According to PBEsol + non-self-consistent spin-orbit coupling on rescaled r²SCAN geometries, a free-standing (111) slab, 2.97 nm thick, of niobium metal in Im-3m (31 atomic layers, 300 K, current along [1-21]) (remark: not checked against measurements; a slightly lower magnetic state may exist) has a conductance per unit width in the ballistic limit of 28.1 G₀/nm, a ballistic electrical conductance divided by cross-section area of 0.740 ×10¹⁵ S/m², a conductance per unit cross section relative to bulk in the ballistic limit of 0.385 and a ratio of electrical conductivity to that of the bulk for a common constant relaxation time of 0.181.
According to RPBE on rescaled r²SCAN geometries, a free-standing (110) slab, 2.26 nm thick, of copper dialuminide in I4/mcm (21 atomic layers, both faces Al-terminated and cut 1.35 Å above the next Al layer, 300 K, current along [001]) (remark: not checked against measurements) has a conductance per unit width in the ballistic limit of 23.6 G₀/nm, a ballistic electrical conductance divided by cross-section area of 0.792 ×10¹⁵ S/m², a conductance per unit cross section relative to bulk in the ballistic limit of 0.701 and a ratio of electrical conductivity to that of the bulk for a common constant relaxation time of 0.527.
According to RPBE on rescaled r²SCAN geometries, a free-standing (100) slab, 1.2 nm thick, of aluminum in Fm-3m (6 atomic layers, 300 K, current along [001]) (remark: not checked against measurements) has a conductance per unit width in the ballistic limit of 23.0 G₀/nm, a ballistic electrical conductance divided by cross-section area of 1.46 ×10¹⁵ S/m², a conductance per unit cross section relative to bulk in the ballistic limit of 0.957 and a ratio of electrical conductivity to that of the bulk for a common constant relaxation time of 0.894.
At the RPBE on rescaled r²SCAN geometries level, a free-standing (0001) slab, 1.75 nm thick, of molybdenum phosphide in P-6m2 (11 atomic layers, both faces P-terminated, 300 K, current along [11-20]) (remark: not checked against measurements) shows a conductance per unit width in the ballistic limit of 11.7 G₀/nm, a ballistic electrical conductance divided by cross-section area of 0.515 ×10¹⁵ S/m², a conductance per unit cross section relative to bulk in the ballistic limit of 0.853 and a ratio of electrical conductivity to that of the bulk for a common constant relaxation time of 0.543.